* PtSe2, sheet: GFN1-xTB (tight binding) calculated lowest direct band-gap energy E_dir 1.244 eV
* TaNbSe2Te2 in P3m1: optB88-vdW formation energy -0.58 eV/atom
* hafnium titanium oxide (HfTi₃O₈) in C2/m, #12: PBEsol calculated lowest direct band-gap energy E_dir 1.854 eV
* lithium tantalum niobium selenide (Li₂TaNbSe₆) in R3, #146: PBE mh* (harmonic average over directions) 0.462 m_0
* CdSnO3 in Pnma: PBE+D3(BJ) E − E(R32) -25.86 meV per atom
* W3MoS8 in Imm2, +2.25% biaxial strain in the (010) plane: GFN1-xTB (tight binding) mh* (harmonic average over directions) 0.751 m_0, energy difference ΔE with respect to the unstrained lattice 11.72 meV per atom, mean in-plane stress σ∥ (positive = tensile) 4.688 GPa
* zirconium indium sulfide (Zr₂InS₃) in P3̄m1, #164, at 1 GPa: revPBE density of electronic states g(E) within roughly 0.2 eV on either side of the Fermi level 0.465 states/eV per atom
* rock-salt lanthanum monosulfide: LDA density of electronic states g(E) within roughly 0.2 eV on either side of the Fermi level 0.466 states/eV per atom, mean Fermi velocity ⟨vF⟩ 8.603 10⁵ m/s, Hill-averaged shear modulus GH 41.21 GPa, E_Hill 108.3 GPa, second-order elastic constant C11 235.7 GPa, second-order elastic constant C12 27.37 GPa